| Compound | System | Method | Remark | C_Q(¹⁷O) [MHz] | Quadrupolar asymmetry parameter ηQ |
|---|---|---|---|---|---|
| amorphous InGaZnO4 (cooled at 270 K/ps) | O atom (bonded to 1 In, 2 Ga and 1 Zn; 3.69 Å from the defect) at interstitial H (charge -1; as H on metal; nearest metals Ga at 1.6 Å, Ga at 2.0 Å, In at 2.6 Å, Zn at 3.5 Å and Zn at 3.5 Å) | DFT-r2SCAN | such values missed their lab check; a learned potential made the glass; usually not the lowest form at this charge | -3.04 | 0.36 |